Calculated properties

1. SnS2 in P-3m1, 1T polytype, in tension along [0001], other stresses relaxed: r²SCAN+rVV10 volumetric strain at a tensile strain of 10% 9.3 %, volumetric strain at a tensile strain of 11.2% 10.5 %, volumetric strain at a tensile strain of 12.5% 11.8 %, volumetric strain at a tensile strain of 15% 14.3 %, volumetric strain at a tensile strain of 17.5% 16.8 %